Simulation summary

* the gas-phase dissociative ionization e⁻ + NbO(OMe)2 → NbO(OMe)⁺ + OCH3 + 2 e⁻: B2GP-PLYP-D3(BJ)//ωB97X-D3(BJ) (remark: not checked against measurements) E_th (thermochemical, 0 K) 11.81 eV